Calculated properties

1. wurtzite GaN (space group P63mc), interstitial Ta, net spin 1 μB at charge +4 and 0 μB at charge +3, in a metastable form at charge +3: DD-r²SCAN + one-dimensional multiphonon theory with HSE06 coupling (remark: the same atoms are lower as another defect; an unsure charge correction; the repulsion is overstated; such values missed their lab check badly, and real capture can be far faster) direct multiphonon capture cross-section at 300 K (hole capture at charge +3) 1.8e-20 cm²
2. gas-phase dissociative ionization e⁻ + SbH(tBu)2 → Sb(tBu)2⁺ + H + 2 e⁻: CCSD(T)//ωB97X-D3(BJ) (remark: not checked against measurements) thermochemical threshold energy at 0 K 9.89 eV